When Br5 Ga1 Tl4 (space group I4/mmm) is calculated with r2SCAN+rVV10, the Ga–Br nearest-neighbor distance is 3.06 Å and the Tl–Br nearest-neighbor distance is 3.23 Å.